Calculated properties

DFT-r2SCAN run on Te (Pm-3m), (311) surface, 9.5 Å film (remark: doubtful) finished: DOS near E_F (about ±0.2 eV) = 0.400 states/eV per atom
DFT-r2SCAN run on (10-10) GaCu2Y3Mg3 surface (P-62m), slab thickness = 6.4 Å finished: DOS near E_F (about ±0.2 eV) = 0.933 states/eV per atom
DFT-PBEsol run on (100) CrW3B4 surface (Imm2), slab thickness = 6.1 Å finished: DOS near E_F (about ±0.2 eV) = 0.661 states/eV per atom
DFT-PBEsol run on AlTi2, (010)-oriented film, ~9 Å thick, outermost Al replaced by Cd finished: DOS near E_F (about ±0.2 eV) = 1.193 states/eV per atom, spin polarization P close to the Fermi level = 1.30 %, highest spin moment of any atom = 0.252 μB
DFT-r2SCAN run on Pd8SbTe2, (100)-oriented film, film thickness ~7 Å, plane indexed on the ordered lattice, Se replacing the outermost Te atoms finished: DOS near E_F (about ±0.2 eV) = 0.378 states/eV per atom
vdW-DF-C09 run on (0001) Zn6IrCa2 surface (P-3m1), slab thickness = 11.9 Å (remark: doubtful) finished: DOS near E_F (about ±0.2 eV) = 0.426 states/eV per atom
r2SCAN+SOC run on (010) RuTaSi surface (Pnma), slab thickness = 5.8 Å finished: DOS near E_F (about ±0.2 eV) = 0.861 states/eV per atom
DFT-PBEsol run on MgFe6Ge4, (0001) film, about 13 Å thick (on the ordered crystal's own axes), with Sn for the outermost Ge finished: DOS near E_F (about ±0.2 eV) = 0.839 states/eV per atom, spin polarization P close to the Fermi level = -52.75 %, highest spin moment of any atom = 1.938 μB
HSEsol run on (101) Mo3VTa2 surface (P4/mmm), slab thickness = 9.0 Å finished: DOS near E_F (about ±0.2 eV) = 0.639 states/eV per atom
DFT-PBEsol run on (110) GaPt4Sc5 surface (P4/mmm), slab thickness = 4.6 Å finished: DOS near E_F (about ±0.2 eV) = 0.904 states/eV per atom
DFT-HSE06 run on MoRu4Co (P-6m2), (11-20) surface, 4.0 Å film finished: DOS near E_F (about ±0.2 eV) = 0.444 states/eV per atom, spin polarization P close to the Fermi level = 12.51 %, highest spin moment of any atom = 2.258 μB
DFT-PBEsol run on AuPtCa4, (101)-oriented film, slab thickness ca. 12 Å, Miller indices {111} in the underlying cubic lattice, Sr substitution at the outermost Ca positions finished: DOS near E_F (about ±0.2 eV) = 0.327 states/eV per atom
DFT-PBEsol run on ZnInF6 (R-3) finished: DOS near E_F (about ±0.2 eV) = 0.952 states/eV per atom, polycrystalline shear modulus in the Voigt-Reuss-Hill approximation = 19.71 GPa, E_Hill = 42.70 GPa, C11 = 36.82 GPa, C12 = -9.16 GPa, C13 = 17.47 GPa
r2SCAN+SOC run on (010) InZr4Sc surface (Cmmm), slab thickness = 21.2 Å finished: DOS near E_F (about ±0.2 eV) = 1.329 states/eV per atom
DFT-r2SCAN run on Sc6Ag5Sn, (001) film, about 7 Å thick ({110} on the underlying cubic axes), with Mg for the outermost Ag finished: DOS near E_F (about ±0.2 eV) = 1.290 states/eV per atom
DFT-r2SCAN run on (110) Fe4TaHf3 surface (P4/mmm), slab thickness = 8.7 Å finished: DOS near E_F (about ±0.2 eV) = 0.663 states/eV per atom, spin polarization P close to the Fermi level = -22.40 %, highest spin moment of any atom = 2.321 μB
DFT-r2SCAN run on (110) AuMgCa2 surface (P4/mmm), slab thickness = 5.1 Å (remark: doubtful) finished: DOS near E_F (about ±0.2 eV) = 0.885 states/eV per atom
r2SCAN+D3(BJ)-ATM run on ScYAsTe (R3m) finished: DOS near E_F (about ±0.2 eV) = 0.522 states/eV per atom, average electron speed at the Fermi level = 3.649 10⁵ m/s
rVV10 run on PtSnTaS6 (Cm), free-standing 2D crystal, 1-layer slab finished: DOS near E_F (about ±0.2 eV) = 0.350 states/eV per atom
DFT-r2SCAN run on (10-10) PdTiSi surface (P-62m), slab thickness = 3.7 Å finished: DOS near E_F (about ±0.2 eV) = 1.119 states/eV per atom
DFT-r2SCAN run on (100) Ga3PtLa surface (I4mm), slab thickness = 10.8 Å finished: DOS near E_F (about ±0.2 eV) = 0.537 states/eV per atom
DFT (LDA) run on (100) Cu5Ni2Pt surface (I4/mmm), slab thickness = 5.4 Å finished: DOS near E_F (about ±0.2 eV) = 1.052 states/eV per atom, spin polarization P close to the Fermi level = -59.35 %, highest spin moment of any atom = 0.411 μB
DFT-HSE06 run on Ir3W (Pm-3m) finished: DOS near E_F (about ±0.2 eV) = 0.505 states/eV per atom, average electron speed at the Fermi level = 5.731 10⁵ m/s
DFT-HSE06 run on (100) RhNb4Ti4 surface (I4/mmm), slab thickness = 9.6 Å finished: DOS near E_F (about ±0.2 eV) = 0.696 states/eV per atom